Simulation summary

Q: What does LDA give for a thin film exposing the (001) face of iron disulfide (~8 Å thick, outermost S replaced by Se)?
A: The computed energy band gap is 0.29 eV.